Calculated properties

When scandium orthotantalate (ScTaO$_{4}$) in Pc is calculated with r2SCAN, the computed bandgap is 3.48 eV.

We ran HSE06@PBE on the (11$\bar{2}$0) facet of SnGe$_{2}$Se$_{2}$Te in P3m1 (6.2 Å thick film) and found that its computed bandgap is 1.00 eV.